DFT results

We ran rev-vdW-DF2 on the band of the O-H stretch of hydrogen-bonded OH bonded to Si (the lower in wavenumber of 2 such; one mode per cell) at the reacting site after the step O-H* + O-Hf(C5H5)(NMe2)2* → (O)2Hf(C5H5)(NMe2)* + HNMe2 (earlier: HfCp(NMe2)3 binds at O-H and loses NMe2 as HNMe2) on amorphous SiO<sub>2</sub> with a surface OH density of 4.1 nm⁻² (cell area 1.5 nm²) (remark: one small patch, and a learned potential made the glass; the product may have lower forms) and found that its average interatomic distance in the bonds that stretch is 1.004 Å.
We ran r²SCAN+rVV10 on the band of the symmetric Ge-B stretch of BH2 bonded to two Ge (one mode per cell) at the reacting site after the step B2H6(g) → BH3* + BH3(g) (at the two atoms of one dimer (bare Ge and bare Ge)) on otherwise H-covered Si(001)-2×1, with its top layer of Ge (2.4 nm² cell) (remark: the product may have lower forms) and found that its average interatomic distance in the bonds that stretch is 2.161 Å, its longitudinal interatomic force constant (Cartesian IFC) of the bond is 5.8 eV/Å² and its fraction of the band's vibrational character from the assigned motion is 79 %.